LaGdO3 (lanthanum gadolinium oxide) (No. 14) / DFT (r2SCAN) / density ρ: 7.46 g cm⁻³ / signed distance to the hull of all other phases (positive above): 27 meV per atom / cohesive energy per atom: 6.97 eV per atom
Br6CuHgRb2 (No. 14) / r2SCAN+rVV10 / formation energy per atom: -1.10 eV per atom
GeTa7Te2 (No. 51) / DFT-PBE / net magnetization: 0.00 Bohr magnetons per atom
Cs3Zn4Sb5O18 (R32) / r2SCAN+rVV10 / density ρ: 4.97 g cm⁻³ / signed distance to the hull of all other phases (positive above): 48 meV per atom / cohesive energy per atom: 4.17 eV per atom
FeMnY (No. 74) / DFT (r2SCAN) / V/N: 18.4 Å³/atom
double perovskite La2NiO6Ru / r2SCAN+U / density ρ: 7.19 g cm⁻³ / signed distance to the hull of all other phases (positive above): -19 meV per atom
IrPSe (No. 146) / hybrid DFT (HSE06) / calculated band-gap energy: 2.16 eV
TiCl3 (titanium trichloride) (No. 12) / r2SCAN+rVV10 / E_exf per unit area: 12.1 meV/Å² / exfoliation energy without dispersion correction: 2.1 meV/Å²
CoTh (No. 63) / DFT (r2SCAN) / formation energy per atom: -0.17 eV per atom
BaCoN (No. 194) / r2SCAN+rVV10 / density ρ: 4.90 g cm⁻³ / signed distance to the hull of all other phases (positive above): 19 meV per atom / cohesive energy per atom: 4.55 eV per atom
Co4MnTh (No. 216) / DFT (r2SCAN) / highest magnetic moment on any atom: 3.95 μ_B / μ_0M: 1.24 T / modulus of the electron spin polarization P(E_F): 82 % / E(lowest non-FM order) − E(FM): 67 meV per magnetic atom
Br4MnZn (No. 166) / r2SCAN+U+rVV10 (remark: the magnetic order is undecided) / highest magnetic moment on any atom: 4.55 μ_B / μ_0M: 0.38 T / E(lowest non-FM order) − E(FM): 0.0 meV per magnetic atom